First-principles data

rhombohedral GaIn2Y2N5 [R-3m], under biaxial strain of -2.25% in the (10-10) plane by vdW-DF3-opt2 => computed direct band gap 1.507 eV
tetragonal In4AuPdSc6 [I4/mmm] by PBEsol => elastic tensor component C33 90.78 GPa, elastic tensor component C44 55.89 GPa, isotropic Poisson ratio (VRH) 0.336, longitudinal sound velocity vl (polycrystalline) 4.238 km/s, polycrystalline transverse sound velocity 2.107 km/s, θD^el 257.0 K
orthorhombic ZnCuCa [Imma] by PBEsol => longitudinal sound velocity vl (polycrystalline) 4.435 km/s, polycrystalline transverse sound velocity 2.377 km/s, θD^el 302.4 K
orthorhombic In2NaI3 [Immm] by LDA => polycrystalline transverse sound velocity 1.120 km/s, θD^el 114.4 K
orthorhombic ZrSi2C3 [Pmm2] by PET-OMAD-S (machine-learned potential) => frequency of the lowest Γ-point optical mode (negative values denote imaginary frequencies) 96.56 cm⁻¹
corundum-type Ga2O3, under biaxial strain of -1.2% in the (10-10) plane by HISS => computed Eg 5.94 eV [expt.: unstrained Ga2O3 (α, corundum, R-3c): band gap 5.1 eV]
tetragonal Zn2CdHgTe4 [P-4m2] by PBEsol => θD^el 178.9 K
cubic InAg2Sr [F-43m] by PBEsol => average volume per atom 23.1 Å³/atom
SrAg2SiSSe3 [P1] by AM05 => computed Eg 0.34 eV
trigonal Mn2LuO6 [P-31m] by PBEsol => net spin moment 0.56 Bohr magnetons per atom
monoclinic RuNi3Zn2Ca4 [Cm] by PBEsol => formation energy -0.16 eV atom⁻¹
SrLaAu2P2 [P-3m1] by PBEsol (remark: without LO-TO splitting) => top zone-centre optical mode 261 cm⁻¹